First-principles data

Q: What does rSCAN give for wurtzite CdSe(10-10) surface in No. 186 (14.9 Å film) (remark: doubtful: it includes the strain energy of another functional's geometry)?
A: The surface formation energy is 0.32 J m⁻².

Task: estimate the EAM (force field) result for face-centered cubic Au(001) surface (12.2 Å film).
Answer: surface formation energy 0.92 J m⁻²
Measurements on Au (fcc, Fm-3m) find a mean surface energy of 1.4 J/m² (solid surface tension).